Calculated properties

When the (1 0 0) facet of ordered Sr0.5Ca0.5TiO3 (I-42m, no. 121) (10.9 Å film) is calculated with r2SCAN meta-GGA, the ionization energy is 6.50 eV.

We ran DFT (PBEsol) on the (0 1 0) facet of ordered Hf0.5Zr0.5N (C2/m, no. 12) (8.0 Å film) and found that its surface energy is 3.03 J/m².

When an atomically thin sheet of ordered Sn0.5Ge0.5Se2 (C2/m, no. 12) (1 layer) is calculated with PBE+D3(BJ), the cleavage energy is 0.38 J/m².

When the (100) surface of InGaP2 (Pmn21) (4.0 Å film) is calculated with DFT (PBEsol), the electron affinity is 3.76 eV.

We ran DFT (PBE) on Bi3Fe2NiS8 (R3m) (remark: doubtful) and found that its density is 5.616 g/cm³, its mean distance to the nearest neighbour is 2.390 Å, its lattice constant a is 7.532 Å, its lattice constant c is 19.02 Å, its mean distance from Fe to its 4 nearest neighbours is 2.395 Å and its mean distance from Ni to its 4 nearest neighbours is 2.262 Å.

We ran DFT-LDA on the (0001) facet of beta-Si3N4 (7.3 Å film) and found that its ionization energy is 6.05 eV.

When the (1 1 0) facet of SrHg (Pm-3m, no. 221) (8.5 Å film) is calculated with RPBE, the surface energy is 0.71 J/m².

We ran PBEsol+D3(BJ) on an atomically thin sheet of ordered Mg0.5Zn0.5Cl2 (P2/m, no. 10) (2 layers) (remark: doubtful) and found that its hole mass (harmonic mean over directions) is 1.105 m_e.